Simulation summary

Ni3O2(BO3) (P2/m)
functional: r2SCAN+U
elastic constant C11: 370 GPa
elastic constant C12: 135 GPa
elastic constant C13: 131 GPa
elastic constant C22: 275 GPa
elastic constant C23: 106 GPa
elastic constant C33: 365 GPa

Ca7Ge2NbN9 (P2_1/m)
functional: r²SCAN
elastic constant C11: 178 GPa
elastic constant C12: 47.7 GPa
elastic constant C13: 75.2 GPa
elastic constant C22: 196 GPa
elastic constant C23: 48.4 GPa
elastic constant C33: 183 GPa

K2Ca3Si3O10 (C2/c)
functional: r²SCAN
elastic constant C44: 44.5 GPa
elastic constant C55: 49.6 GPa
elastic constant C66: 58.0 GPa
elastic constant C15: -6.4 GPa
elastic constant C25: -18.7 GPa
elastic constant C35: -11.0 GPa

La2Au6Al3 (R-3c)
functional: r²SCAN
elastic constant C11: 160 GPa
elastic constant C12: 86.8 GPa
elastic constant C13: 90.6 GPa
elastic constant C33: 155 GPa
elastic constant C44: 35.4 GPa
elastic constant C14: -6.7 GPa